An O atom (bonded to H and C, and to Ti of the surface; donating an H bond to Cl) of intact adsorbed EtOH on chlorinated rutile TiO2(110), with 2.6 terminal Cl and 2.6 bridging Cl per nm² (coverage 0.87 per nm²) was studied in HSE06 ΔSCF on r2SCAN+rVV10 geometries (remark: not checked against measurements), where its O 1s core-level binding-energy shift from O bonded to H and C in ethanol vapor equals 0.46 eV.
$\mathrm{Nb_{Si}}$ in 4H-carborundum (4H polytype, charge 0, spin 1/2, on the quasi-cubic site of Si, about C1 symmetry, nucleus: Si with 4 C at 1.86 to 1.89 Å, 3.21 Å from the atom with the most spin) was studied in HSE06 (remark: not fully relaxed; the isotropic part lacks core polarization), where its ²⁹Si HFC A$_{xx}$ (principal value of smallest magnitude) equals -50.1 MHz, its middle principal silicon-29 HFC value by magnitude equals -50.4 MHz and its ²⁹Si principal hyperfine coupling constant of largest magnitude equals -57.4 MHz.
Within r2SCAN+rVV10 on rev-vdW-DF2 geometries, an ordered monolayer of the thiol C6H6S (R-SH → RS* + ½ H2, R = phenyl) on bare WC(0001), ending in W (3.42 molecules per nm², 1 per cell) (remark: not checked against measurements; a ring has leant over, and binds through its carbons) is found to have a SAM formation energy per molecule vs the unfunctionalized surface and gas-phase precursor (negative if exothermic) of -3.08 eV.
Within ωB97X-D3(BJ), the gas-phase protolysis SiCl(CH3)3 + CH3C(O)OH → Si(CH3)3(OC(CH3)(O)) + HCl is found to have a bond length r(Si–Cl) (reactant 1, reacting bond) of 2.08 Å, a Mayer bond order of the reacting Si-Cl bond in the first reactant of 1.09, a first reactant's Hirshfeld charge on silicon of 0.39 e, a H–O bond length (reacting bond, second reactant) of 0.97 Å and a MBO of the reacting H–O bond in reactant 2 of 0.95.
Within optB88-vdW//rev-vdW-DF2, Al(N(CH3)2)2(CH3O) adsorbed on Al-terminated D023-ZrAl3(110) (remark: the same calculation in rev-vdW-DF2 missed its lab check) is found to have a ΔE$_{ads}$ (negative for stable adsorption) of -3.46 eV and an energy of formation from Al(s), CH$_4$(g), NH$_3$(g), H$_2$O(g) and H$_2$(g) of -0.08 eV.
Within r2SCAN, an O atom (bonded to 3 In and 1 Ga; 3.15 Å from the defect) at an O vacancy (charge +2; the missing O was bonded to 4 In; nearest metals In at 2.2 Å, In at 2.4 Å, In at 2.5 Å, In at 2.5 Å and In at 3.0 Å) in amorphous 3:2:1 indium-gallium-zinc oxide (remark: such values missed their lab check; a learned potential made the glass) is found to have a ¹⁷O C_Q of -1.98 MHz and a quadrupolar asymmetry parameter η$_Q$ of 0.53.
Within r2SCAN ΔSCF on r2SCAN+rVV10 geometries, a Cl atom (bonded to Ti, and to Zr of the surface; one of 3 alike) of intact adsorbed TiCl4 on bare monoclinic ZrO2(-111) (coverage 0.75 per nm²) (remark: not checked against measurements) is found to have a Cl 2p3/2 core-electron binding energy shift (ΔCEBE) relative to Cl bound to Ti in an isolated TiCl$_4$ molecule of -2.00 eV, an initial-state contribution to the chlorine 2p3/2 chemical shift from chlorine bonded to titanium in TiCl$_4$ vapour of -0.79 eV and a screening contribution to the Cl 2p3/2 binding energy shift with respect to Cl bound to Ti in gaseous TiCl$_4$ of -1.21 eV.
Within DD-RSH-CAM, interstitial Ni in In4AsP3 in P-43m (an ordered alloy) (remark: a lower state may be missing; unreliable, as a larger cell changes the relaxation energy greatly; this method missed its lab check on levels) is found to have a Franck-Condon shift d$_{FC}$ for capture of a hole by a center of charge +1 of 0.22 eV and an avg. phonon energy (h⁺ capture at q = +1) of 25 meV.